## Sr₂RuSnO₆ in I4/m, +0.5% biaxial strain in the (100) plane
BLYP results
remark: not the ground state
net magnetization: 0.20 Bohr magnetons per atom

## FePtNi2 in Pmma, -2.4% uniaxial strain along [100]
RPBE results
net magnetization: 1.19 Bohr magnetons per atom

## Co₂Ni₂GeSi in P-6m2, on the lattice of Pd2Ni2GeSi
PBE results
net magnetization: 0.35 Bohr magnetons per atom

## LaCrO3 in P63/mmc
LDA results
net magnetization: 0.60 Bohr magnetons per atom

## chromium dichloride (CrCl₂) in Pnn2
PBE0 results
net magnetization: 0.00 Bohr magnetons per atom

## ZnMnSSe in R3m
r2SCAN results
net magnetization: 0.00 Bohr magnetons per atom

## LaMnZn₂ in P4/mmm, -0.75% biaxial strain in the (001) plane
r2SCAN results
net magnetization: 0.90 Bohr magnetons per atom

## vanadous chloride (VCl₂) in C2/m, +0.75% biaxial strain in the (001) plane
PBE+D3(BJ) results
net magnetization: 0.00 Bohr magnetons per atom